When BeLiPO4 [No. 82] is calculated with r2SCAN, the ρ is 2.70 g cm⁻³, the ΔE vs. competing phases is 12 meV/atom and the cohesive energy Ec is 5.56 eV per atom.

We ran r2SCAN on Lu3MgH6 [P-3m1] and found that its ρ is 7.81 g cm⁻³, its ΔE vs. competing phases is 37 meV/atom, its cohesive energy Ec is 3.52 eV per atom and its total density of states (TDOS) at EF is 0.18 per eV per atom.

When Gd3Mn7Bi10 [R-3m] is calculated with r²SCAN+rVV10, the ρ is 9.31 g cm⁻³, the ΔE vs. competing phases is 27 meV/atom, the cohesive energy Ec is 3.47 eV per atom and the total density of states (TDOS) at EF is 0.33 per eV per atom.

We ran r²SCAN+U+rVV10 on Mg2MnMoO6 [R3] and found that its ρ is 4.62 g cm⁻³ and its ΔE vs. competing phases is 42 meV/atom.